Computed values

Zn7Ru in Fm-3m, no. 225 by DFT (r2SCAN) -> energy of formation -0.1 eV per atom
FeMn22C6 in Fm-3m, no. 225 by DFT (r2SCAN) -> energy of formation 0.0 eV per atom